compound	case	theory	remark	energy relative to the wurtzite phase [meV per formula unit]
B3-type AlN with cation-site occupancies of 4.17% Ca and 2.08% V	stress-free, one quasi-random Al45Ca2VN48 cell	GGA-PBEsol	not checked against measurements	60.7
layered hexagonal Ga0.75Sc0.25N doped with 8.33 cat% La, held flat	stress-free, one quasi-random Ga32Sc12La4N48 cell	LDA	not checked against measurements	235.7
rock salt-type AlN:B (2.08% of cations)	stress-free, one quasi-random Al47BN48 cell	HSE06 on r²SCAN+rVV10 geometries	the same calculation in r2SCAN+rVV10 missed its lab check	316.2
layered hexagonal (held flat) GaN with Zn on 2.08% of the cation sites and O on 2.08% of the anion sites	stress-free, one quasi-random Ga47ZnN47O cell	r²SCAN	not checked against measurements	482.0